At the r²SCAN+rVV10 level, Ca3PBr3 [P2_1/m, No. 11] shows a calculated lowest direct bandgap of 2.08 eV.